amorphous InGaZnO4 of low density (5.53 g/cm³), In atom (bonded to 4 O; to 5 O without the defect; 2.83 Å from the defect) at an O vacancy holding one H (charge +1; as H on metal; the missing O was bonded to 3 In and 1 Zn; nearest metals In at 1.8 Å, In at 2.5 Å, In at 2.8 Å, In at 2.9 Å and Zn at 3.0 Å) | DFT-r2SCAN (remark: not checked against measurements; a learned potential made the glass; without the cell's charged background, about 0.2 eV higher per unit of positive charge; with the core hole its sign may differ) | In 1s XPS binding energy shift (initial-state approximation) referenced to the mean of all In sites in the defect-free film 0.18 eV | change in the atom's initial-state In 1s binding energy on introducing the defect 0.10 eV